Computed values

SrCu2O2 (space group I41/amd), oxygen-site nitrogen (N(O)) by r2SCAN with HSE06 band edges (remark: further charges may be stable) -> no. of unpaired electrons for defect charge 0 1, no. of unpaired electrons for defect charge -1 0.00